O-vacancy defect near the HfO$_{2}$(100) (orthorhombic)/Al$_{2}$O$_{3}$ (amorphous) interface, 0.1 Å into the orthorhombic HfO2 from interface 2, at a site bonded to 1 Al + 2 Hf by HISS (remark: one site in one model; shallow levels aren't counted; includes a wider rearrangement of the stack) => most stable charge state for E$_{F}$ at the valence band maximum of orthorhombic HfO$_{2}$ 2 e, most stable charge state for E$_{F}$ at the conduction band minimum of orthorhombic HfO$_{2}$ -2 e
near-interfacial H_i defect in the SiO$_{2}$-on-Si(001) structure (model #2), 1.3 Å into the Si from interface 1, bonded to 2 Si at charge +1, bonded to 1 Si at charge -1 by DFT-HSE06 (remark: one site in one model; this method missed its lab check) => E$_{t}$ − E$_{v}$ (+1/0), Si 0.56 eV, E$_{C}$ − E$_{t}$ (+1/0, Si) 0.57 eV, defect level (+1/0) above E$_{V}$ of a-SiO$_{2}$ 4.32 eV, separation between the amorphous SiO$_{2}$ conduction-band edge and the +1/0 trap level, E$_{C}$ − E$_{t}$ 3.15 eV, E$_{t}$ − E$_{v}$ (0/-1), Si 0.89 eV, E$_{C}$ − E$_{t}$ (0/-1, Si) 0.24 eV
α-Al2O3 (R-3c), C on Al's site next to Ga on Al's site, charge +3, spin 1, about C1 symmetry, nucleus: Al with 6 O at 1.83 to 2.00 Å, 3.26 Å from the atom with the most spin by PBEsol on HSE06 geometries => spin density integrated over the atom's Voronoi cell -0.004 electrons
HfC (hafnium carbide) (Fm-3m), Os diffusing by the vacancy mechanism, on C's site, paired with a vacancy of C by RPBE on r2SCAN geometries (remark: not checked against measurements) => solute–vacancy binding energy (positive = attractive) 0.58 eV
cubic diamond (carbon), vacancy–Be defect pair (v$_{C}$–Be$_{C}$), charge +1, spin 1/2, about Cs symmetry, nucleus: C with 4 C at 1.53 to 1.56 Å, 5.97 Å from the atom with the most spin, mean of 2 alike by DFT-HSE06 (remark: may not be the lowest state of this charge) => smallest-magnitude principal value of the ¹³C hyperfine tensor 10.5 MHz, middle principal component of the carbon-13 HFC tensor (ordered by magnitude) 10.6 MHz, principal ¹³C hyperfine coupling constant of largest magnitude 17.8 MHz, core polarisation term of the ¹³C isotropic HFCC -2.20 MHz
gas-phase protolysis Cu(hfac)(cod) + CH3OH → Cu(CH3O)(cod) + Hhfac, Hhfac: hexafluoroacetylacetone (enol), cod: 1,5-cyclooctadiene, hfac: hexafluoroacetylacetonate by ωB97X-D3(BJ) => entropy change of the reaction at 298 K and 1 bar 29.9 J/(mol K), zero-point vibrational energy contribution to the heat of reaction 0.4 kJ mol⁻¹
C54 TiSi$_{2}$(001)/3C-SiC(111) (Si-terminated) coincidence interface with Mn at a substitutional Ti site, one solute atom per 0.59 nm², matched at 3:7 surface cells, rotated by 10.7°, SiC strained by 1.6% and 1%, with a the shortest axis and c the longest by DFT-r2SCAN (remark: not checked against measurements; an idealized interface, with no sites tried inside the SiC; includes a transfer of charge that parted faces wouldn't have) => E$_{seg}$^surf for solute left on SiC after separation (reference: substitutional site in bulk TiSi$_{2}$, negative if bound) 0.21 eV
(0001)-oriented wurtzite-phase ZnO, surface-hydroxylated to 5.6 bridging OH groups/nm², O atom (in C5H14NOSn; bonded to H and Sn, and to Zn of the surface; donating an H bond to O) of the adsorbed product of the step O-Sn(iPr)(NMe2)2* + H2O → O-Sn(iPr)(NMe2)(OH)* + HNMe2 (earlier: Sn(iPr)(NMe2)3 binds at O-H and loses NMe2 as HNMe2), coverage 0.92 per nm² by HSE06 ΔSCF on r2SCAN+rVV10 geometries (remark: not checked against measurements; the slab has an unscreened polarization field; the product may have lower forms) => ΔBE(O 1s) vs. gas-phase H$_{2}$O (reference O bonded to 2 H) -5.50 eV
Si(100)-(2×1), with one NH2 and one H on each dimer, and every NH2 on the same side of the row, band of the antisymmetric Hf-Cl stretch of Cl bonded to Hf (mixed with the motion of the slab's own bonds; one mode per cell) at the reacting site after the step N-H* + HfCl4 → N-HfCl3* + HCl, 1.2 nm² cell by DFT-PBEsol (remark: not checked against measurements; the product may have lower forms; less sure, as it couples to atoms that were held) => infrared intensity I$_{⊥}$ (per cell, field perpendicular to the surface plane) 1.3 km/mol
rutile germanium dioxide, N-for-O substitution (N$_{O}$), net spin 0 μB at charge +3 and 1 μB at charge +2 by DFT-HSE06 (remark: it has rearranged away from the named sites; one charge is never the lowest (negative U); the same atoms are lower as another defect; a lower electronic state was found; one vibration describes it poorly; from an extrapolated curve; such values missed their lab check) => Huang–Rhys factor in charge state +2, starting from the geometry of charge state +3 120
ZB AlN containing 4.17% neodymium (cation basis), stress-free, one quasi-random Al46Nd2N48 cell by r2SCAN+rVV10 => effective number of nearest neighbors of Al 4.0, mean bond length at Al sites 1.897 Å, effective number of nearest neighbors of Nd 4.0, mean bond length at Nd sites 2.248 Å, effective number of nearest neighbors of N 3.9, mean bond length at N sites 1.900 Å
beta-Si$_{3}$N$_{4}$ (0001) surface, 6.0 NH$_{2}$/nm² + 6.0 NH/nm², reaction N-Si(SiCl3)Cl2* + N2H4 → N-Si(SiCl3)Cl(NHNH2)* + HCl (co-reactant's ligand exchange; following N-H* + Si2Cl6 → N-Si(SiCl3)Cl2* + HCl; the grafted Si is bonded to one NH of the surface; SiCl3 = trichlorosilyl), 1.50 nm² cell by ωB97M-V//r2SCAN+rVV10 (remark: not checked against measurements) => binding energy before reaction (negative if bound) -0.76 eV, overall reaction energy, from separated reactants to separated products 0.31 eV, reaction energy for the lowest-energy site found, between separated reactants and separated products 0.12 eV, reaction energy excluding product desorption (separated reactants to adsorbed products) -0.59 eV, product desorption energy 0.90 eV
Ru(0001), with a quarter layer of O in hcp hollows (2×2), Ge atom (bonded to 4 Cl) of intact adsorbed GeCl4, coverage 0.99 per nm² by RPBE ΔSCF on r2SCAN+rVV10 geometries (remark: its lab check passed, but had no case like this; a 3p hole stands in for the 3d one; at best metastable, as a reacted form is lower) => Ge 3d5/2 binding energy (referenced to the Fermi level, calibrated to one measured line) 31.29 eV
near-interfacial H_i defect in an a-Al$_{2}$O$_{3}$/a-Si$_{3}$N$_{4}$ stack, 2.4 Å into the amorphous Si3N4 from interface 2, bonded to 1 N at charge +1, bonded to 1 Si at charge -1 by HISS (remark: one site in one model; not converged with the cell's size; its depth differs with its charge; the same calculation in HSE06 missed its lab check) => effective correlation energy U for defect charge q = 0 -3.96 eV
H-covered GaN(0001) with a 2×2 N-adatom reconstruction, reaction SiH2Cl2(g) + H* → SiH2Cl* + HCl(g) (exchange with a surface group; the molecule's Cl atom bonds to the surface group's H atom, and the rest of the molecule stays on the surface) at a surface N adatom, 1.05 nm² cell by ωB97M-V//r2SCAN+rVV10 (remark: not checked against measurements) => binding energy before reaction (negative if bound) -0.42 eV, overall reaction energy, from separated reactants to separated products -0.27 eV, reaction energy excluding product desorption (separated reactants to adsorbed products) -0.63 eV, product desorption energy 0.36 eV
bare θ-TaN(0001), ending in Ta, surface Ta atom (bonded to H and 3 N, and to O of the adsorbate; level with the adsorbate-free surface's top heavy atom) beside reacted hexafluoroacetylacetone (enol) (split into C5HF6O2 (on Ta) and H (on Ta)), coverage 1.12 per nm² by r2SCAN+rVV10 (remark: the surface is metastable, as it has a lower form; other products may be lower) => r(Ta-H) 2.06 Å, minimum bond distance r$_{min}$(Ta–N) 2.23 Å, maximum bond distance r$_{max}$(Ta–N) 2.26 Å, distance from surface Ta to the bonded O atom of the adsorbate 2.18 Å